1. GaAlP2 (Pmc2_1): DFT-PBE (remark: doubtful) mean electron mass 0.32 m_e
2. hcp Ag: DFT (LDA) resistivity times mean free path, ρλ (in the basal plane) 8.418 10⁻¹⁶ Ω m², resistivity times mean free path, ρλ (along c) 9.047 10⁻¹⁶ Ω m²
3. AgBr, sheet: r2SCAN+D3(BJ) ionization energy 6.65 eV
4. AlSb (I-4m2): DFT-PBEsol density of states within about 0.2 eV of the Fermi level 0.388 states/eV per atom, mean Fermi velocity 11.66 10⁵ m/s
5. Cd3ZnTe4 (Cm), -3% isotropic strain within the (001) plane: DFT-r2SCAN lattice constant a 16.39 Å, lattice constant b 4.411 Å, lattice constant c 7.999 Å, density 5.824 g/cm³, mean distance to the nearest neighbour 2.723 Å, shortest distance from Cd to its first shell of neighbours 2.784 Å
6. Ni3Tl2Ga (P6_3/mmc): DFT-PBE volume 15.7 Å³/atom
7. YInSc4Al2N8 (Cm): PET-MAD-S 1.6 (machine-learned potential) bulk modulus 147 GPa
8. In3Se2S (Cm), +3% isotropic strain within the (001) plane: SevenNet-0+D3(BJ) (machine-learned potential) volume 29.6 Å³/atom